Simulation summary

formula	symmetry	functional	remark	mixing energy relative to SeO$_2$ and TeO$_2$ in the Pmc21 structure [meV atom⁻¹]
TeSeO$_4$	Pmc2$_1$	rev-vdW-DF2	doubtful: the cell and its end members may not have kept one structure	-3.796